First-principles data

According to PBE+D3(BJ), BiTeCl (P6$_{3}$mc, hexagonal) ((0001) in-plane biaxial strain of +1.5%) has a strain normal to the (0001) plane of -1.762 %.
According to LDA, Sn$_{4}$Ge$_{7}$Si (P3m1, trigonal) ((0001) in-plane biaxial strain of +1.6%) has a strain normal to the (0001) plane of -0.703 %.
At the PBE level, Ga$_{3}$Mn$_{6}$MgAs$_{3}$ (P-6m2, hexagonal) ((0001) in-plane biaxial strain of +1.6%) shows a strain normal to the (0001) plane of -0.652 %.
At the PBE level, RbCd4As3 (R-3m) (+2% biaxial strain in the (0001) plane) shows a strain normal to the (0001) plane of -1.434 %.